First-principles data

| formula | case | functional | remark | initial-state In 1s binding-energy shift (relative to its element's mean in the defect-free film) [eV] | initial-state In 1s binding-energy shift (relative to the same atom without the defect) [eV] |
|---|---|---|---|---|---|
| amorphous ternary oxide containing indium and zinc in a mole ratio of 2 to 1 | In atom (neighbours O at 2.09, 2.16, 2.19, 2.23 and 2.32 Å; H at 1.87 Å; nearest metal In at 3.00 Å; 1.87 Å from the defect) at interstitial H (charge -1; as H on metal; nearest metals In at 1.9 Å, In at 1.9 Å, In at 2.5 Å, In at 3.1 Å and In at 3.4 Å) | r2SCAN | not checked against measurements; a learned potential made the glass; the structure isn't a minimum in HSE06; usually not the lowest form at this charge; includes a lasting rearrangement of the glass; without the cell's charged background, about 0.2 eV higher per unit of positive charge; with the core hole its sign may differ | 0.07 | -0.04 |